An In atom (with a share of the trapped electrons; neighbours O at 2.06, 2.20, 2.27 and 2.54 Å; nearest metal In at 2.88 Å; 1.86 Å from the defect) at an O vacancy (charge 0; the missing O was bonded to 3 In; nearest metals In at 1.9 Å, In at 2.0 Å, In at 2.1 Å, Zn at 2.9 Å and Ga at 3.4 Å) in amorphous InGaZnO4 (cooled at 3 K/ps) was studied in r2SCAN ΔSCF (remark: not checked against measurements; a learned potential made the glass), where its ΔEB(In 3d) with respect to the pristine-film In average equals -0.21 eV.